Calculations on CaInAs (P-62m) (on the lattice of CaAgAs) with PBE (remark: doubtful) yield a total DOS at the Fermi energy of 0.481 states/eV per atom.
With WC, we obtain for infinite-layer FeCaO2 (P4/mmm, #123) (constrained to the CaCuO2 lattice) a total DOS at the Fermi energy of 0.463 states/eV per atom, an average Fermi velocity of 3.473 10⁵ m/s, a spin polarization near the Fermi level of -65.81 % and a maximum atom-resolved spin moment of 2.840 μ_B.
With r2SCAN, we obtain for TaTiO4 (Cmmm, #65) a total DOS at the Fermi energy of 0.486 states/eV per atom, a spin polarization near the Fermi level of 79.00 % and a maximum atom-resolved spin moment of 0.548 μ_B.
With PBE, we obtain for bismuth (Fm-3m, #225) a total DOS at the Fermi energy of 0.722 states/eV per atom and an average Fermi velocity of 12.25 10⁵ m/s.
Calculations on Fe4GeSi3 (R3, #146) (+3% biaxial strain parallel to (0001)) with AM05 yield a total DOS at the Fermi energy of 1.056 states/eV per atom, a spin polarization near the Fermi level of -37.36 % and a maximum atom-resolved spin moment of 0.968 μ_B.
Calculations on PtIrMn6 (P-6m2, #187) with PBEsol yield a total DOS at the Fermi energy of 0.777 states/eV per atom.
Calculations on PdPtGeSi (Pmn21, #31) with PBEsol yield a total DOS at the Fermi energy of 0.287 states/eV per atom.
With PBE, we obtain for TiMo (Cmmm) a total DOS at the Fermi energy of 1.207 states/eV per atom and an average Fermi velocity of 4.364 10⁵ m/s.